Computed values

## gaseous NbCl4(NCO), name: tetrachloro(isocyanato)niobium
ωB97X-D3(BJ) results
largest Cl–Nb–N bond angle: 179 deg